According to r²SCAN+rVV10, Pd(110) grown on YScO3(100) (remark: this method failed a lab check: work of separation) has an ideal work of separation (W_sep) of 1.70 J/m2.
According to r2SCAN, substitutional Sb on the Si site at the GaP/Si(001) interface (0.84×10¹⁴/cm²) has a solute segregation energy ΔE_seg referenced to a bulk-like site in Si of 0.00 eV.
At the r²SCAN+rVV10 level, CdGeAs2(110) grown on InP(110) shows an ideal work of adhesion of 1.48 J/m2, a closest approach of atoms across the junction of 2.37 Å and a dipole at the interface of -0.01 eV.
At the r²SCAN+rVV10 with HSE06 band edges level, a BaSnO3(110)/SiO2(100) [I-42d] junction shows a band offset VBM(film) − VBM(substrate) of 1.66 eV and a band offset CBM(film) − CBM(substrate) of -3.59 eV.